HSE06-D3//r2SCAN+rVV10 predicts that dimethylaluminum chloride on clean MgO(100) (0.71 intact molecules per nm²) (remark: not checked against measurements; counts from the monomer, though the vapour can be largely dimers) has an electronic adsorption energy ΔE_ads, exothermic negative of -2.61 eV.
HSE06 (partly with r2SCAN force constants) + T-matrix and Boltzmann transport predicts that a Nb dopant on a Ga site in β-Ga2O3 (octahedral Ga site, +2 charge state, free-carrier scattering neglected, defect concentration 1×10²⁰ cm⁻³) (remark: the same calculation in r2SCAN missed its lab check on dopants that give free carriers; the defect's scattering is probably a little low; the longest shear waves are probably too slow) has a ⟨τph-def⁻¹⟩ at 1 THz (IFC perturbation only) of 0.97 ns⁻¹.
r2SCAN+rVV10 predicts that GeEt4 adsorbed on α-cristobalite SiO2(101) with 4.9 single silanols per nm² (0.61 intact molecules per nm²) (remark: this method missed its lab check) has an electronic adsorption energy ΔE_ads, exothermic negative of -0.61 eV.
DFT-r2SCAN predicts that an O atom (bonded to 3 Ga; to 2 Ga and 1 Zn without the defect; 1.88 Å from the defect) at an O vacancy (charge 0; the missing O was bonded to 2 Ga and 1 Zn; nearest metals Ga at 1.1 Å, Zn at 2.1 Å, Ga at 2.8 Å, Ga at 3.0 Å and Ga at 3.2 Å) in amorphous InGaZnO4 (remark: not checked against measurements; a learned potential made the glass; with the core hole its sign may differ) has an initial-state O 1s core-level binding energy shift relative to the O average in the defect-free film of 0.42 eV and a ΔEB(O 1s, initial state) with respect to the same site in the defect-free cell of 0.33 eV.
DFT-HSE06 gives Sc-doped wurtzite AlN with Sc on 41.7% of cation sites (unstressed, disorder represented by a single Al28Sc20N48 quasirandom cell) (remark: the same calculation in r2SCAN+rVV10 missed its lab check) an ion-clamped dielectric constant perpendicular to c of 4.87 and an optical dielectric constant along the c-axis of 5.11.
DFT-HSE06 gives a C dopant on an O site in B4 ZnO (charge-state-specific ground-state geometry) (remark: not checked against measurements) a P_min (q = 0), lowest principal value of the elastic dipole tensor Pij (P > 0 for expansion) of 1.1 eV, a middle principal value of the elastic dipole tensor Pij at q = 0 (positive = expands the crystal) of 1.9 eV and a largest eigenvalue of the defect force-dipole tensor at charge 0 (positive when the defect expands the lattice) of 5.7 eV.
r2SCAN with semicore states gives a Ga atom (bonded to 5 O at 1.85 to 2.22 Å) in a-In–Ga–Zn–O with cation ratio In:Ga:Zn = 2:2:1 (defect-free quenched configuration #5) (remark: such values missed their lab check; a learned potential made the glass) a ⁷¹Ga quadrupolar coupling constant C_Q of -12.4 MHz.
optB88-vdW//r2SCAN+rVV10 gives (2,4-dimethylpentadienyl)(ethylcyclopentadienyl)ruthenium adsorbed on a full inhibitor layer of butanal (bound by butanal → C4H8O*; 0.9 per nm²) on NH2/NH-terminated amorphous Si3N4 (4.3 NH2/nm², 4.3 NH/nm²) (1.16 nm² of surface per supercell) (remark: not checked against measurements; crowded by its periodic images; one patch of a glass that a learned potential made; the slab has a lower form) an E_ads of the molecule (negative = bound) of -1.29 eV.